Compound; Symmetry; Case; Method; Result
MgZnGe2O6; R3; under uniaxial strain of -1.2% in the [11-20] direction; DFT-LDA; electron effective mass m* 0.28 m_e
CsRbLi4Cl6; C2/m; +1% biaxial strain in the (001) plane; DFT-LDA; hole eff. mass (directional harmonic avg.) 1.228 m_e
Cd4SeSTe2; Pm; biaxial ε∥ = +1.2%, (001) plane; Stillinger-Weber (force field); "total energy per atom referenced to zero strain 2.425 meV atom⁻¹; average in-plane normal stress (+ tensile, − compressive) 1.078 GPa"
NbMoSe4; -; atomically thin sheet; r2SCAN meta-GGA; electron work function 5.66 eV
Zr4TiN5; C2/m; biaxial ε∥ = +1.5%, (001) plane; DFT (PBEsol); computed VBM–CBM gap 0.00 eV
Ba2ZrTiO6; P4/mmm; -; DFT (PBEsol); formation enthalpy -3.29 eV atom⁻¹
TiSiC2; R3m; -; r2SCAN meta-GGA; mean atomic volume 11.7 Å3/atom
Sc6InB2Sb; P4/mmm; -; DFT (PBEsol); density of states within about 0.2 eV of the Fermi energy 0.303 states/eV per atom